Computed values

Crystal	Symmetry	System	Method	Remark	Result
gas-phase dissociative ionization e⁻ + TiCl3(SMe) → TiCl3 + SMe⁺ + 2 e⁻	-	-	ωB97M-V//ωB97X-D3(BJ)	not checked against measurements; unsure, as CCSD(T) disagrees	thermochemical threshold energy at 0 K 11.62 eV
amorphous InGaZnO4	-	Ga atom (bonded to 4 O; 2.92 Å from the defect) at interstitial H (charge -1; as a hydroxyl; nearest metals Ga at 2.5 Å, Ga at 2.5 Å, Ga at 2.8 Å, Ga at 2.9 Å and In at 3.0 Å)	r²SCAN	such values missed their lab check; a learned potential made the glass; metals trap two of the electrons, and in HSE06 such forms are almost never as stable as charge +1; includes a lasting rearrangement of the glass; the sign means little, as η is near 1	quadrupole coupling C_Q of ⁷¹Ga 13.0 MHz; field-gradient asymmetry η 0.98
(CH3)3CNH2 adsorbed on Ru(0001)	-	-	detailed balance with unit sticking on optB88-vdW//rev-vdW-DF2	the same calculation in rev-vdW-DF2 missed its lab check on binding energies	log10 of the desorption rate constant in s⁻¹ (200 °C) 1.9; log10 of the desorption rate constant in s⁻¹ (300 °C) 4.5; log10 of the desorption rate constant in s⁻¹ (400 °C) 6.3
trisilylamine adsorbed on dried amorphous SiO2, with strained, exposed Si and 1.4 free OH per nm²	-	coverage 0.69 per nm², reacted: split into Si2NH6 (on Si) and SiH3 (on O), 1 Si-N bond opened	HSE06-D3//r²SCAN+rVV10	the same calculation in r2SCAN+rVV10 missed its lab check; one small patch, and a learned potential made the glass; the surface is metastable, as it has a lower form; other products may be lower	reactive adsorption energy from the gas (negative if exothermic) -2.67 eV
free-standing HfO2 slab (parent phase: antipolar orthorhombic Pbca, orientation: (100), cation layers: 6)	-	hkl in the 10.0 × 5.2 × 5.0 Å cell setting, NH-for-O substitution at 1 per 26 Å² on each face	HSE06 on r²SCAN+rVV10 geometries	this method missed its lab check; sensitive to the arrangement of H; the k-mesh can miss a band edge	ionisation energy (from the bulk band edge, mean of both faces) 7.87 eV
B-tantalum pentoxide	-	Sb incorporated on the Ta sublattice (Sb_Ta)	DD-RSH-CAM	-	transition level above valence band (+1/0) 1.52 eV; transition level below conduction band (+1/0) 4.13 eV; transition level above valence band (0/-2) 4.51 eV; transition level below conduction band (0/-2) 1.14 eV
the reaction MoF6* → MoF5* + F* on Mo(110)	-	-	harmonic transition-state theory on rev-vdW-DF2	this method missed its lab check on barriers; an adsorbed state has a lower form, perhaps behind a barrier; the saddle is mainly another motion than the bond's breaking	log10 of the forward rate constant in s⁻¹ (200 °C) 6.2; log10 of the forward rate constant in s⁻¹ (300 °C) 7.4; log10 of the forward rate constant in s⁻¹ (400 °C) 8.3
amorphous In-Ga oxide (In:Ga = 1:5)	-	O atom (bonded to 3 Ga; 3.51 Å from the defect) at an O vacancy (charge +2; the missing O was bonded to 3 Ga; nearest metals Ga at 1.7 Å, Ga at 2.1 Å, Ga at 2.2 Å, Ga at 2.4 Å and Ga at 3.2 Å)	HSE06 on r²SCAN geometries	such values missed their lab check; a learned potential made the glass	quadrupole coupling C_Q of ¹⁷O 5.93 MHz
clean Pt(111) surface	-	MoCl5 adsorbed on a full inhibitor layer of acetic acid (bound by AcOH → C2H3O2* + ½ H2; 7.2 per nm²), less one molecule per cell,, cell footprint 1.67 nm²	r²SCAN+rVV10	the adsorbed precursor is ionized, so this holds only at about one per cell	shortest distance from the molecule's Cl to an inhibitor's H 2.61 Å; height of the precursor's Mo above the undisturbed layer's top heavy atom 3.0 Å; net Bader charge of the adsorbed molecule -0.74 e
ScCl2 + SiH3Cl abstraction channel of the gas-phase ScCl3 + SiH3 reaction	-	-	r²SCAN-D4//ωB97X-D3(BJ)	the same calculation in ωB97M-V missed its lab check on transition metals' reaction enthalpies	reaction enthalpy at 298 K 66.6 kJ/mol
vapor-phase ligand metathesis of MoO2F2 with Al(CH3)2Cl giving MoO2ClF and Al(CH3)2F	-	-	collision-limit rate theory on CCSD(T)//ωB97X-D3(BJ)	not checked against measurements; no saddle was found, and the real rate may be far lower	log10 of an upper bound on the rate constant in cm³ molecule⁻¹ s⁻¹ (100 °C, high-pressure limit) -9.5; log10 of an upper bound on the rate constant in cm³ molecule⁻¹ s⁻¹ (200 °C, high-pressure limit) -9.5; log10 of an upper bound on the rate constant in cm³ molecule⁻¹ s⁻¹ (300 °C, high-pressure limit) -9.4; log10 of an upper bound on the rate constant in cm³ molecule⁻¹ s⁻¹ (400 °C, high-pressure limit) -9.4
S at the Σ11 (113)[1-10] symmetric tilt grain boundary in fcc Ir	-	substituting for Ir, 2.72 solute atoms per nm²	LAK + Landauer transport	the same calculation in r2SCAN missed its lab check on pure metals' clean boundaries; may not be converged	specific resistance added to the clean boundary's 0.153 fΩ m²; specific resistance 0.451 fΩ m²; mean electron reflection probability 47.5 %; Landauer conductance per area 1.053 ×10¹⁵ S/m²
Pd5/Cu(100)	-	lowest-energy isomer identified, without surface reaction	RPBE	the same calculation in r2SCAN+rVV10 missed its lab check; a larger cell may hold a lower, longer shape; rests on an intact structure that is metastable against reacting with the surface	binding energy per atom against isolated adatoms (positive if bound) 0.16 eV; energy to detach one atom as an isolated adatom 0.21 eV; binding energy per atom against free atoms (positive if bound) 3.03 eV; energy to split into adsorbed clusters of 3 and 2 atoms 0.26 eV
amorphous indium gallium zinc oxide with an atomic ratio of In:Ga:Zn = 2:2:1	-	O atom (bonded to 1 In, 1 Ga and 1 Zn at 1.84 to 2.20 Å), defect-free quenched configuration #7	r²SCAN with semicore states	such values missed their lab check; a learned potential made the glass	quadrupole coupling C_Q of ¹⁷O -3.27 MHz
nickel disilicide	No. 225	Al incorporated on the Ni sublattice (Al_Ni)	PBEsol + defect scattering theory	not checked against measurements; the real crystal may never be dilute in its defects	residual resistivity in the dilute limit 8.85 μΩ cm per at.%
boron nitride	No. 216	O-H pair (O_N–H_i), lowest-energy configuration for each charge state	HSE06	not checked against measurements	change in formation energy at a hydrostatic volume change of -1.5% (charge 0) 175 meV; change in formation energy at a hydrostatic volume change of +1.5% (charge 0) -173 meV; change in formation energy at -2% biaxial strain in the (001) plane in the most favourable orientation (charge 0) 362 meV; change in formation energy at +2% biaxial strain in the (001) plane in the most favourable orientation (charge 0) -361 meV; change in formation energy at -1% strain under uniaxial stress along [110] in the most favourable orientation (charge 0) 56 meV; change in formation energy at +1% strain under uniaxial stress along [110] in the most favourable orientation (charge 0) -130 meV